Calculated properties

Calculations on the reaction In(CH3)2* → InCH3* + CH3* (decomposition of an adsorbed fragment; the group's CH3 moves to a surface Ga atom that is three or more bonds from its site, and its In atom bonds to a surface Ga atom that is three or more bonds from its site) at two bonded surface atoms (Ga-CH3 and P-In(CH3)2) on otherwise adsorbate-free GaP(110) surface (periodic surface cell, 1.25 nm²) with HSE06-D3(BJ)//r2SCAN+rVV10 (remark: r2SCAN+rVV10 missed its lab check on barriers) yield an Ea of 0.51 eV and a ΔE‡_rev of 0.28 eV.
Calculations on the etch step (*O)3SiF + H2O(g) → (*O)2SiF(OH) + *OH (H2O breaking the Si-O back bond) on (10-10) α-quartz SiO2 bearing 7.6 vicinal OH groups per nm² (supercell cross-section 1.31 nm²) with transition-state theory on HSE06-D3(BJ)//r2SCAN+rVV10 (remark: r2SCAN+rVV10 missed its lab check on barriers) yield a common logarithm of the rate in s⁻¹ per empty site for crossing the barrier from the gas at 1 Torr and 250 °C of -7.0, a common logarithm of the rate in s⁻¹ per empty site for crossing the barrier from the gas at 1 Torr and 600 °C of -3.5, a log base 10 of the per-second reaction rate constant of the adsorbed species at 25 °C of -14.3, a log base 10 of the per-second reaction rate constant of the adsorbed species at 250 °C of -3.1 and a log base 10 of the per-second reaction rate constant of the adsorbed species at 600 °C of 2.9.
With transition-state theory on RPBE//r2SCAN+rVV10, we obtain for the reaction Bi(CH3)3(g) → Bi(CH3)2* + CH3* (dissociative adsorption; Bi(CH3)2 goes to the P atom and CH3 to the In atom) at two bonded surface atoms (bare In and bare P) on InP(110) (clean surface) (slab area 1.47 nm² per cell) (remark: r2SCAN+rVV10 missed its lab check on barriers) a log_10 r for barrier crossing from the gas phase (r in s⁻¹ per unoccupied site, p = 1 Torr, T = 400 °C) of -9.1, a log_10 r for barrier crossing from the gas phase (r in s⁻¹ per unoccupied site, p = 1 Torr, T = 550 °C) of -7.2 and a log_10 r for barrier crossing from the gas phase (r in s⁻¹ per unoccupied site, p = 1 Torr, T = 700 °C) of -5.9.
Calculations on Mo_2 on clean NiAl(110) (most stable structure located, not reacted with the substrate) with RPBE (remark: the same calculation in r2SCAN+rVV10 missed its lab check) yield a −E_form per atom of the adsorbed cluster, relative to isolated adatoms (positive = stable) of 1.06 eV and an adatom detachment energy (one atom, final state an isolated adatom) of 2.11 eV.
Calculations on Hf on Si's site at the I3 (T2) stacking fault on (0001) in Si (P63/mmc) (charge 0) with r2SCAN (VASP) yield a ΔV_rel at a site remote from the fault plane of 4.9 Å3.
Calculations on rock salt Zn0.67Mg0.33O with In on 4.17% of the cation sites and compensating vacancies on 2.08% of the cation sites (stress-free, one quasi-random Zn29Mg16In2O48 cell) with r2SCAN+rVV10 (remark: this method missed its lab check) yield an energy relative to the wurtzite phase of -17.9 meV per formula unit.
Calculations on the reaction O-H* + InCp → O-In* + CpH (first ligand exchange) on hydroxylated monoclinic HfO2(-111), with 2.3 terminal OH and 2.3 bridging OH per nm² (slab area 1.31 nm² per cell) with transition-state theory on rev-vdW-DF2//r2SCAN+rVV10 (remark: r2SCAN+rVV10 missed its lab check on barriers; other bonds change too) yield a base-10 log of the elementary-step rate constant, in s⁻¹, from the adsorbed initial state at 300 °C of 8.5 and a base-10 log of the elementary-step rate constant, in s⁻¹, from the adsorbed initial state at 400 °C of 9.2.
With optB88-vdW//rev-vdW-DF2, we obtain for the reaction Rh(acac)(CO)2* → Rh(acac)(CO)* + CO* on Rh(211) precovered with 1.7 acac per nm² (1.78 nm² cell, acac: acetylacetonate) (remark: the same calculation in rev-vdW-DF2 missed its lab check on clean surfaces' barriers) an Ea from the adsorbed reactant of 0.60 eV.
Calculations on the etch step PF3(g) → F (on 2 Zr) + PF2 (on 1 O and 1 Zr), with the surface's Zr-O parted (PF3 breaking its P-F bond) on clean (001)-oriented slab of monoclinic ZrO2 (1.07 nm^2 surface supercell) with r2SCAN+rVV10 (remark: not checked against measurements; the surface is metastable, as it has a lower form) yield a ΔE‡ relative to the adsorbed state of 0.04 eV, a transition state energy with respect to the separated reactants of -0.78 eV, an activation barrier in the reverse direction of 2.38 eV and an effective barrier, defined as the largest rise from any state to a later state of 0.04 eV.
With LAK on r2SCAN geometries, we obtain for a Ga atom (bonded to 5 O; 3.89 Å from the defect) at interstitial H (charge -1; as H on metal; nearest metals In at 1.8 Å, In at 2.0 Å, Ga at 2.8 Å, Ga at 2.8 Å and In at 3.2 Å) in amorphous In-Ga oxide (In:Ga = 1:5) (remark: such values missed their lab check; a learned potential made the glass; usually not the lowest form at this charge; includes a lasting rearrangement of the glass) a ⁷¹Ga C_Q of 24.5 MHz.
Calculations on the reaction N2H4* → 2 NH2* on Mo(321) precovered with 2.7 CH2CHCH2 per nm² (1.11 nm² cell) with harmonic transition-state theory on optB88-vdW//rev-vdW-DF2 (remark: the same calculation in rev-vdW-DF2 missed its lab check on clean surfaces' barriers; any barrier to entering the layer is left out) yield a log10 of the probability of reaction per impinging gas molecule at 300 °C, provided the layer does not block it of 0.0.
With LDA, we obtain for a WSSe homobilayer stacked AbA AbA, atomic sequence S-W-Se-Se-W-S from the bottom (under 1 GPa of vertical compressive stress, atomic planes lettered upward, capitals mark anions) (remark: not checked against measurements) a stacking energy (enthalpy) relative to AbA BcB of 96.78 meV per unit cell and a perpendicular distance between facing atomic planes of neighbouring layers of 3.651 Å.
Calculations on the etch step (*NH)2(*O)SiF + HF(g) + HF(g) → (*NH)2SiF2 + *OH + HF(g) (HF breaking the Si-O back bond, with a second HF as the proton's relay) on a-Si2N2O slab carrying 1.7 NH2, 3.4 OH and 3.4 NH per nm² of surface (starting coordination of the Si site: 1 F at 1.59 Å + 1 O at 1.64 Å + 2 N at 1.69, 1.71 Å, scissile bond 1.64 Å, A_cell = 1.18 nm²) with r2SCAN+rVV10 (remark: one patch of a glass that a learned potential made; one site of one small amorphous model; the surface is metastable, as it has a lower form) yield an energy of the highest occupied state of the initial slab, referenced to vacuum of -5.53 eV and a lowest unoccupied level of the slab relative to the vacuum level before reaction of -1.09 eV.
With RPBE, we obtain for the platinum silicide PtSi (Pnma) (MnP prototype, b < a < c setting, [010] tensile loading, other stresses relaxed to zero) (remark: in r2SCAN the structure is unstable, or nearly so, even before it's strained) a Cauchy stress at 15% tensile strain of 16.1 GPa, a Cauchy stress at 16.2% tensile strain of 15.8 GPa and a Cauchy stress at 17.5% tensile strain of 14.2 GPa.
Calculations on NaCl-type AlN with 16.7% B and 16.7% Lu substitution on the cation sublattice (no applied stress, one SQS realization with cell contents Al32B8Lu8N48) with PBEsol (remark: not checked against measurements) yield a cell parameter a of 4.220 Å.
Calculations on an ordered monolayer of the alkyne C20H38 (R-C≡CH → RCC* + ½ H2, R = octadecyl) on clean (110) facet of RuAl with optB88-vdW on rev-vdW-DF2 geometries (remark: this kind of calculation missed its lab check; r2SCAN+rVV10's magnetism here may be an artefact) yield an energetically most favorable coverage on a per-molecule basis (out of 3.19, 3.99 and 5.32) of 3.99 molecules/nm².
With HSE06 ΔSCF on r2SCAN+rVV10 geometries, we obtain for an N atom (in C2H8NSi; bonded to 2 C and Si, and to Si of the surface) of reacted SiH3(NMe2) (split into C2H8NSi (on N and Si) and H (on Si)) on clean (0001) surface of β-Si3N4 (adsorbed at an areal density of 0.67/nm²) (remark: its lab check passed, but had no case like this; the surface is metastable, as it has a lower form; other products may be lower) a N 1s binding energy (referenced to the vacuum level of the adsorbate-free surface, calibrated to one measured line) of 406.28 eV and a N 1s chemical shift referenced to the substrate's own N 1s line of 3.62 eV.
Calculations on an O vacancy near the interface of monoclinic ZrO2(001) on amorphous SiO2 (6.2 Å into the amorphous SiO2 from interface 2, at a site bonded to 2 Si) with HSE06 (remark: one site in one model) yield a net spin moment, q = 0 of 0.00 μB and a nearest Si–Si spacing across the vacancy for q = 0 of 2.43 Å.
Calculations on the reaction Si-O + H2S → Si-SH + H-O of one molecule with one Si-O bond in HfSiO4 in non-crystalline form (one 1.61 Å Si–O bond picked for a low transition state and a low product, attacked Si bonded to 4 O, leaving O bonded to 1 Si and 1 Hf at 137° to the bond) with r2SCAN+rVV10 (remark: a learned potential made the glass; other bonds change too; the attacked bond doesn't fully break) yield a reaction-energy zero-point correction ΔZPE (free gas and pristine glass as reference) of 0.14 eV.
With r2SCAN, we obtain for dissolved Hf in OsAl (Pm-3m) (rich limits set by the pure elements or spontaneous vacancies, ignoring other compounds) (remark: this method missed its lab check) an equilibrium activation energy for diffusion by the Al vacancy mechanism, relative to its most stable site (Os-rich limit) of 6.53 eV and an Al-rich equilibrium activation enthalpy of diffusion via V_Al, with its most stable site as the zero of energy of 7.78 eV.
With ωB97M-V//ωB97X-D3(BJ), we obtain for an intermediate in the gas-phase formation of Sc(CH3)2Br and Al(CH3)2Br from Sc(CH3)Br2 and Al(CH3)3 via ligand exchange (singlet state, after bond formation but before bond cleavage) (remark: not checked against measurements) a 298 K enthalpy referenced to the isolated reactants of -136.0 kJ/mol.
With LDA, we obtain for NaCl-type AlN with 4.17% Be and 4.17% Ge substitution on the cation sublattice (no applied stress, one SQS realization with cell contents Al44Be2Ge2N48) (remark: not checked against measurements) a cell parameter a of 4.011 Å.
Calculations on a C–vacancy defect pair (C_O–V_O) in bixbyite In2O3 (Ia-3) (charge 0, C1 symmetry, further mode above the host's phonon bands: the only one calculated, largest on a C with 4 In as neighbours) with r2SCAN (remark: the defect has a further local mode, which wasn't calculated) yield a harmonic frequency ω of 652 1/cm.
With HSE06, we obtain for polar orthorhombic (Pca21) Hf0.5Zr0.5O2 with Ga on 3.12% of the cation sites, Sc on 3.12% of the cation sites and compensating vacancies on 1.56% of the O sites (stress-free, one quasi-random Hf15Zr15GaScO63 cell, single domain, axis 1 the long one and 3 along the polarization as counted from fluorite) (remark: not checked against measurements) a piezoelectric modulus e33 of -1.14 C/m², a piezoelectric modulus e31 of -1.75 C/m², a piezoelectric modulus e32 of -1.43 C/m², a piezoelectric modulus e15 of -0.27 C/m² and a piezoelectric modulus e24 of 0.63 C/m².
Calculations on the dissociation of adsorbed SiHI3 into adsorbed SiHI2 and I on Mo/Si-terminated tetragonal MoSi2(110) with harmonic transition-state theory on rev-vdW-DF2 (remark: this method missed its lab check on barriers; it probably has a faster way to split; further bonds break past the saddle) yield a log10 kf(200 °C) in s⁻¹ of 9.3, a log10 kf(300 °C) in s⁻¹ of 9.9, a log10 kf(400 °C) in s⁻¹ of 10.3, a log10 of the reverse rate coefficient in s⁻¹ per surface site at 300 °C, for unit coverages of the reacting species of 4.0 and a log10 of the reactive sticking coefficient at 300 °C of 0.0.
With rev-vdW-DF2, we obtain for the reaction Al(iPr-amd)(CH3)2* → Al(CH3)2* + iPr-amd* on Al-terminated Ni2Al3(10-11) (iPr-amd: N,N'-diisopropylacetamidinate) (remark: this method missed its lab check; the saddle has no imaginary mode on a rigid slab; the barrier may be far too high, as the path may not begin at the reactant's lowest pose; the saddle is mainly another motion than the bond's breaking) an Ea from the adsorbed reactant of 0.55 eV and a transition-state level on the energy profile, with the gas-phase reactant as zero of -1.18 eV.
Calculations on P at the Σ13 (510)[001] symmetric tilt grain boundary in fcc Cu (substituting for Cu, 3.07 solute atoms per nm²) with r2SCAN yield a nearest-neighbor P-Cu distance (shortest) of 2.27 Å, a Bader partial charge on the P solute of -0.53 e and an increase in normal expansion over the pure, solute-free grain boundary of -0.03 Å.
Calculations on P diffusion along the Σ7(321)[-111] STGB in fcc Ir with PBEsol (remark: the same calculation in r2SCAN missed its lab check) yield a segregation energy relative to the most stable site in bulk Ir (negative = favourable) of -1.94 eV.
With RPBE, we obtain for B diffusion along the coincidence interface between Ru (0001) and the Ti-terminated (111) face of TiN (near-coincidence 16:13 cell, rotated through 13.9°, TiN layer under 0.3% and 0.3% in-plane strain) (remark: the same calculation in r2SCAN missed its lab check; an idealized interface) an excess energy of B on a substitutional site over the most favorable B configuration there of 0.70 eV and an E(B_i) − E(most stable B state there) of 0.00 eV.
Calculations on adsorbed Si2H6 reacting with adsorbed Br to give adsorbed SiH3SiH2 plus adsorbed HBr on the Si-terminated (10-12) surface of TaSi2 precovered with 7.9 Br per nm² (cell cross-section 1.53 nm^2) with RPBE//rev-vdW-DF2 (remark: the surface itself rearranges; an adsorbed state may be short-lived; the layer has a lower arrangement that the search missed; the barrier may be too high, as the path starts above the reactants' lowest state; the layer rearranges into a higher form than its reference, and a lower one may exist; may include a further rebuilding of the surface) yield a reverse barrier height, Eb,rev, from products at infinite separation on the surface of 1.63 eV.
With r2SCAN ΔSCF, we obtain for an O atom (neighbours Ga at 1.86 Å (which has 4 O), In at 2.02 Å (4 O), In at 2.34 Å (5 O); 1.7 Å from the defect) at an O vacancy (charge +2; the missing O was bonded to 2 In and 1 Ga; nearest metals In at 1.6 Å, Ga at 2.6 Å, In at 2.6 Å, Ga at 3.1 Å and Ga at 3.6 Å) in non-crystalline In-Ga oxide of metal composition In:Ga = 1:2 (remark: not checked against measurements; a learned potential made the glass; includes a lasting rearrangement of the glass; without the cell's charged background, about 0.2 eV higher per unit of positive charge) an O 1s core-level shift (CLS) from the mean O binding energy in the pristine film of 0.18 eV.
With r2SCAN+rVV10//rev-vdW-DF2, we obtain for the decomposition of AlCl3* to AlCl2* + Cl* over aluminum-terminated Al3Ti(110) with preadsorbed iodine (6.4 atoms/nm²) (cell cross-section 1.4 nm^2) (remark: the same calculation in rev-vdW-DF2 missed its lab check on clean surfaces' barriers; an adsorbed state may be short-lived; the layer has a lower arrangement that the search missed; the saddle has no imaginary mode on a rigid slab; getting through the layer probably has a higher barrier; the saddle is mainly another motion than the bond's breaking) an Ea from the adsorbed reactant of 1.54 eV.